Simulation summary

At the r2SCAN level, a (010)-oriented O2 Sr1 surface (C2/c) (film thickness 3.8 Å) shows a surface formation energy of 0.86 J/m^2.
According to PBEsol, a (010)-oriented Ag1 Au1 K2 S2 surface (C2/m) (film thickness 12.6 Å) has a surface formation energy of 0.19 J/m^2.
At the LDA level, a (100)-oriented Hg1 P2 surface (Pna2_1) (film thickness 4.9 Å) (remark: doubtful: it includes the strain energy of another functional's geometry) shows a surface formation energy of 0.60 J/m^2.
At the r2SCAN level, a (100)-oriented Nb1 Pt2 Sc1 Sn2 surface (Pmn2_1) (film thickness 8.8 Å) shows a surface formation energy of 1.78 J/m^2.
According to HISS, a (010)-oriented Ga1 Ni2 S3 surface (Cc) (film thickness 10.8 Å) (remark: doubtful: it includes the strain energy of another functional's geometry) has a surface formation energy of 0.42 J/m^2.
According to PBEsol, a (11-20)-oriented La2 Mg1 Nb1 O6 surface (R-3) (film thickness 11.4 Å) has a surface formation energy of 0.95 J/m^2.
At the LAK level, a (11-20)-oriented Al4 As1 In1 P4 surface (R3m) (film thickness 4.0 Å) (remark: doubtful: it includes the strain energy of another functional's geometry) shows a surface formation energy of 0.73 J/m^2.
According to HISS, a (110)-oriented Bi1 Te4 Tl5 surface (C2/m) (film thickness 8.8 Å) (remark: doubtful: it includes the strain energy of another functional's geometry) has a surface formation energy of 0.19 J/m^2.
According to SG4, the (100) surface of PdAu2Al6 (Immm) (6.3 Å film) (remark: doubtful: it includes the strain energy of another functional's geometry) has a surface formation energy of 1.42 J/m^2.
At the MACE-MPA-0 (machine-learned potential) level, a (101)-oriented tetragonal FeSi2 surface (film thickness 11.9 Å) shows a surface formation energy of 1.65 J/m^2.
According to MACE-MPA-0 (machine-learned potential), the (0001) surface of Sc6Sn2O (P-3m1) (15.3 Å film) has a surface formation energy of 1.12 J/m^2.
At the HSE06 level, the (0001) surface of Mg3YSc3 (P63/m) (7.8 Å film) (remark: doubtful: it includes the strain energy of another functional's geometry) shows a surface formation energy of 1.07 J/m^2.
According to TM, a (11-20)-oriented Ba2 Pt1 surface (R-3m) (film thickness 9.0 Å) (remark: doubtful: it includes the strain energy of another functional's geometry) has a surface formation energy of 0.59 J/m^2.
According to r2SCAN, the (100) surface of SnHg3S4 (I-42m) (9.0 Å film) has a surface formation energy of 0.27 J/m^2.
At the PBEsol level, a (100)-oriented Al1 C1 Co2 Y1 surface (Cmcm) (film thickness 5.7 Å) shows a surface formation energy of 2.33 J/m^2.
According to PBEsol, a (100)-oriented Ag1 F5 Fr1 surface (C2/m) (film thickness 13.3 Å) has a surface formation energy of 0.08 J/m^2.
According to r2SCAN, a (11-20)-oriented Ga2 Ru3 V3 surface (R3m) (film thickness 4.2 Å) has a surface formation energy of 2.26 J/m^2.
At the LDA level, a (100)-oriented As1 Cu1 In2 Se2 surface (I-4m2) (film thickness 6.3 Å) (remark: doubtful: it includes the strain energy of another functional's geometry) shows a surface formation energy of 0.62 J/m^2.
According to r2SCAN, the (100) surface of SrMgGaGe2 (I-4m2) (8.6 Å film) (remark: doubtful: it includes the strain energy of another functional's geometry) has a surface formation energy of 0.81 J/m^2.
At the PET-OMAD-S (machine-learned potential) level, the (10-10) surface of 2H-CuAlO2 (P63/mmc) (9.9 Å film) shows a surface formation energy of 1.03 J/m^2.
At the HSE06 level, the (010) surface of Co2Pt4CuAl (Cm) (6.8 Å film) (remark: doubtful: it includes the strain energy of another functional's geometry) shows a surface formation energy of 1.81 J/m^2.
According to PBEsol, a (110)-oriented O1 Ta1 surface (Pm-3m) (film thickness 9.9 Å) has a surface formation energy of 2.98 J/m^2.
According to HSE06, the (100) surface of GeO2 (Pnma) (7.2 Å film) has a surface formation energy of 1.38 J/m^2.
At the MACE-MPA-0 (machine-learned potential) level, a (101)-oriented Ni4 Sc5 Zn1 surface (P4/mmm) (film thickness 12.4 Å) shows a surface formation energy of 1.61 J/m^2.
According to mBEEF, a (11-20)-oriented S1 Sb1 Sc2 surface (R3m) (film thickness 7.4 Å) (remark: doubtful: it includes the strain energy of another functional's geometry) has a surface formation energy of 0.90 J/m^2.
According to r2SCAN, a (110)-oriented Cr1 Cs2 F6 surface (Fm-3m) (film thickness 9.4 Å) (remark: doubtful: the reference from which the result counts may be unsound) has a surface formation energy of 0.07 J/m^2.
At the PET-OMAD-S (machine-learned potential) level, the (010) surface of Sc6IrAg5 (Cmmm) (7.1 Å film) shows a surface formation energy of 1.15 J/m^2.
According to HISS, the (010) surface of ZrNbNiP (P21/m) (3.6 Å film) (remark: doubtful: it includes the strain energy of another functional's geometry) has a surface formation energy of 2.44 J/m^2.
At the PET-OMat-S (machine-learned potential) level, a (100)-oriented Mo1 Ti4 surface (I4/m) (film thickness 10.7 Å) shows a surface formation energy of 2.08 J/m^2.
At the HSE06 level, a (010)-oriented O4 Ti1 V1 surface (P2_1/m) (film thickness 3.7 Å) shows a surface formation energy of 0.39 J/m^2.
According to MACE-MPA-0 (machine-learned potential), a (10-10)-oriented Al2 P1 Zr6 surface (P-62m) (film thickness 6.5 Å) has a surface formation energy of 1.67 J/m^2.
At the r2SCAN level, a (10-10)-oriented Cd1 Pb2 Se3 surface (P-3m1) (film thickness 14.6 Å) shows a surface formation energy of 0.39 J/m^2.